Simulation summary

Within DFT (LDA), ordered Sn0.8Ge0.2SSe (P3m1, no. 156) is found to have a computed E_LUMO − E_HOMO of 0.045 eV.
Within DFT-HSE06, VTiHf2O8 (Pm, no. 6) is found to have a computed E_LUMO − E_HOMO of 2.769 eV and a maximum spin magnetic moment on a single atom of 0.733 μ_B.
Sn substituting for Bi in ScBiAl2O6 (R3) (1 in 4) was studied in PBEsol0, where its computed E_LUMO − E_HOMO equals 2.045 eV, its total spin magnetic moment of the cell equals 1 μ_B and its maximum spin magnetic moment on a single atom equals 0.397 μ_B.
Neutral interstitial F in PbTiBa2O6 (P4mm, no. 99) (supercell of 30 atoms) was studied in DFT-PBE, where its computed E_LUMO − E_HOMO equals 0.000 eV.
Within PBE0@PBE, N at the O position (site 5 of 6) in ordered Mg0.5Zn0.5O (Cm, no. 8) (with 8.33% nitrogen) is found to have a computed E_LUMO − E_HOMO of 2.569 eV, a total spin magnetic moment of the cell of 1 μ_B and a maximum spin magnetic moment on a single atom of 0.255 μ_B.
Within DFT (LDA), Ga3In3As5Sb (Cm, no. 8) is found to have a computed E_LUMO − E_HOMO of 0.000 eV.
Within DFT-PBE, Se at the As position in ordered GaP0.75As0.25 (R-3m, no. 166) (sublattice concentration 1/4) is found to have a computed E_LUMO − E_HOMO of 0.000 eV.
Within rev-vdW-DF2, neutral interstitial F in GeSb2Se2Te2 (R3m, no. 160) (supercell of 28 atoms) is found to have a computed E_LUMO − E_HOMO of 0.000 eV.